Simulation summary

1. YTiAsO [P4/nmm]: r2SCAN N_4d(EF) of Y in states/(eV·Y atom) 0.12, N_3d(EF) of Ti in states/(eV·Ti atom) 1.42, N_4s(EF) of As in states/(eV·As atom) 0.007, N_4p(EF) of As in states/(eV·As atom) 0.18, N_2p(EF) of O in states/(eV·O atom) 0.039
2. HfZrCTe [P-3m1]: r2SCAN width of the hyperbolic region 0.00 eV, mean imaginary dielectric constant ε₂ due to interband transitions at wavelengths of 800 to 2500 nm 30
3. NiMn₂S₄ [C2/m]: r2SCAN dNN(Ni–S) 2.38 Å, dNN(Mn–S) 2.39 Å
4. TiFe₄Pd [F4̄3m]: r2SCAN (remark: metallic, and in good metals electrons carry most of the heat) ratio of bulk to shear moduli (K/G) 2.03, longitudinal sound velocity vL 5.75 km s⁻¹, S-wave velocity VS 3.14 km s⁻¹, Debye sound velocity vD 3.50 km s⁻¹, TD 442 K, minimal lattice thermal conductivity (k_min) 1.2 W m-1 K-1